We ran PBE+D3(BJ) on As substituting for S (site 2 of 3) in HfSnS3Se (P3m1) (1 in 12) and found that its calculated widest gap near the Fermi level is 0.244 eV and its calculated gap between filled and empty levels is 0.000 eV.